{"formula": "Ti3GeN", "sg": "Cmcm", "xc": "phonons alone in r2SCAN, at 300 K", "conduction-electron mean free path at 300 K calculated with r2SCAN plus any correction for spin-orbit interaction [nm]": 5.7, "r2SCAN electron-phonon resistivity at 300 K, SOC-corrected where applicable [micro-ohm cm]": 30.74}
{"formula": "C40 TiSi2", "sg": "P6222", "xc": "phonons alone in r2SCAN, at 300 K", "conduction-electron mean free path at 300 K calculated with r2SCAN plus any correction for spin-orbit interaction [nm]": 9.7, "r2SCAN electron-phonon resistivity at 300 K, SOC-corrected where applicable [micro-ohm cm]": 13.66}
{"formula": "CuMgSe₃", "sg": "C2/c, monoclinic", "xc": "DFT-r2SCAN", "enthalpy of formation [eV/atom]": -0.43}
{"formula": "ZrSe₂", "sg": "P-3m1, trigonal", "case": "wavelength: 1550", "xc": "HSE06 with independent particles, at long wavelengths", "independent-particle refractive index n(λ → ∞) from the HSE06 band structure": 3.30, "static-limit birefringence Δn(0) at the HSE06 independent-particle level": 0.378}